[CCSD(T)//ωB97X-D3(BJ)] metathesis reaction Ni(CH₂CHCH₂)₂ + AlH₃ → NiH(CH₂CHCH₂) + AlH₂(CH₂CHCH₂) in the gas phase (remark: not checked against measurements; a large T1 diagnostic; its basis overbinds saddles with such heavy atoms, so the barrier is probably too low): TS enthalpy at 298 K relative to separated reactants (singlet pathway, step 2 of 2) = -99.2 kJ mol⁻¹
[r2SCAN-D4//ωB97X-D3(BJ)] the gas-phase addition MoO2Cl2 + HCHO → Mo(HCOO)(OH)Cl2 (remark: not checked against measurements): enthalpy of the transition state at 298 K relative to the separated reactants for step 1 of 2 on the triplet pathway = 236.6 kJ mol⁻¹
[PBE0-D3(BJ)//ωB97X-D3(BJ)] the gas-phase oxidative addition RhCl(CO) + SiH2Cl2 → Rh(SiH2Cl)Cl2(CO) (remark: the same calculation in ωB97M-V missed its lab check on activation energies; a lower saddle may exist): TS enthalpy at 298 K relative to separated reactants (singlet pathway, step 1 of 2) = -27.2 kJ mol⁻¹
[ωB97M-V//ωB97X-D3(BJ)] metathesis reaction SiCl₄ + AlH₃ → SiHCl₃ + AlH₂Cl in the gas phase (remark: not checked against measurements): TS enthalpy at 298 K relative to separated reactants (singlet pathway, step 1 of 2) = 4.4 kJ mol⁻¹